Computed values

According to r²SCAN+rVV10, the etch step (*O)3Si(CH3) + HCl(g) → (*O)3SiCl + CH4(g) (HCl replacing CH3) on amorphous SiO2 with 4.1 Si-CH3 per nm² (at the Si that starts bonded to O at 1.62, O at 1.64, O at 1.67 and C at 1.85 Å, whose 1.85 Å bond breaks, 1.45 nm² cell) (remark: one patch of a glass that a learned potential made; one site of one small amorphous model) has a ZPE correction to E_a (adsorbed state → TS) of -0.03 eV, a zero-point energy correction to the TS energy with respect to the isolated reactants of 0.02 eV and a zero-point energy correction to the adsorption energy prior to reaction of 0.04 eV. According to r²SCAN+rVV10, the ligand transfer O* + NbF5 → O-NbF4* + F*, which hands F to a top Mg atom (originally bonded to 5 O) on bare MgO(100) surface (1.41 nm² supercell) (remark: the saddle may be that of another motion) has a ΔZPE of activation from the adsorbed state of -0.01 eV and a ZPE correction to the transition-state energy (vs. separated reactants) of 0.02 eV.